At the SCAN level, HfTiGe2O8 [Imm2] shows a heat of formation of -2.7 eV atom⁻¹. At the hybrid DFT (HSE06) level, the (110) face of Bi2SnCd [I-42d] (7.1 Å film) shows an ionization potential (IP) of 4.5 eV. According to DFT (PBEsol), MgPb3S3Se [Amm2] has a mean atomic volume of 24 Å³ per atom. According to MACE-MPA-0 (machine-learned potential), AgCu3Ba2O4 [C2/m] has a S-wave velocity of the polycrystalline material of 1.668 km/s and a θ_D from elastic constants of 215.5 K. At the hybrid DFT (HSE06) level, the (010) surface of Cu2ZnSnSeTe3 [Cm] (4.2 Å film) shows a computed band-gap energy of 1.6 eV. According to PET-OMAD-S (machine-learned potential), MgCa2Sr2 [I4/mmm] (remark: without LO-TO splitting) has a highest phonon wavenumber at q = 0 (without LO–TO splitting) of 163 cm-1. According to optB86b-vdW, Co2TaB4 [Immm] (remark: doubtful: it includes the strain energy of another functional's geometry) has a heat of formation of -0.5 eV atom⁻¹. According to SevenNet-l3i5 (machine-learned potential), Al3MnZr3Si2 [P-62m] has an incompressibility of 122 GPa. At the DFT (r2SCAN) level, a neutral krypton interstitial (Kr_i) in CuAg2PTe4 [I-4] (32-atom cell) shows a computed E_LUMO − E_HOMO of 0.102 eV. According to HISS+SOC, NiTa [P4/nmm] has a computed band-gap energy of 0.0 eV. At the PET-OMat-S (machine-learned potential) level, Sn5Co2La4 [C2/m] shows a mean atomic volume of 26 Å³ per atom. According to DFT (PBEsol), SrCa3Rh [R-3m] has a density of states within about 0.4 eV of the Fermi energy of 0.753 states/eV per atom.